## CuAuTe4 in P2/c
r2SCAN+rVV10 results
magnetic moment: 0.0 μB per atom

## caesium perbromate in I4_1/amd, no. 141
r2SCAN+rVV10 results
crystal density: 3.96 g/cc
E_hull (compound itself excluded from the hull): 244 meV per atom
cohesive energy Ec: 2.76 eV atom⁻¹